First-principles data

When La1 O6 Pb2 Ta1 (Pmm2) is calculated with r2SCAN meta-GGA, the electron band mass is 0.41 m₀.